DFT results

At the LDA level, hexagonal diamond Si (P63/mmc) (under uniaxial strain of -1% in the [1-100] direction) shows a lowest optical phonon at the zone centre (negative if imaginary) of 98.58 cm⁻¹. According to MACE-MPA-0 (machine-learned potential), orthorhombic Hf3NbO8 (Cmmm) has a lowest optical phonon at the zone centre (negative if imaginary) of -181.7 cm⁻¹. According to PET-MAD-S 1.6 (machine-learned potential), hexagonal ZrN (P63/mmc) has a formation energy of -1.6 eV per atom. As measured, ZrN (Fm-3m) has a formation enthalpy of -365.5 kJ/mol (298 K). At the PBEsol level, anatase-type SnO2 (I41/amd) (remark: doubtful: the pseudopotential, basis or grid may have caused an error) shows a formation energy of -1.4 eV per atom. In the lab, SnO2 (P42/mnm) shows a formation enthalpy of -577.6 kJ/mol (298 K). According to LAK, hexagonal Nb5N6 (P63/mcm) (remark: doubtful: it includes the strain energy of another functional's geometry) has a formation energy of -1.2 eV per atom. According to PET-OMAD-S+D3(BJ) (machine-learned potential), Y2ScInN4 (I4/mmm) (remark: without LO-TO splitting) has a highest zone-center phonon frequency of 543 cm⁻¹. According to r²SCAN, FePI (Pmn21) (remark: without LO-TO splitting) has a highest zone-center phonon frequency of 389 cm⁻¹. At the PBE level, tetragonal Nb2FeC2 (P4/mbm) shows a net magnetic moment of 0.0 μB per atom.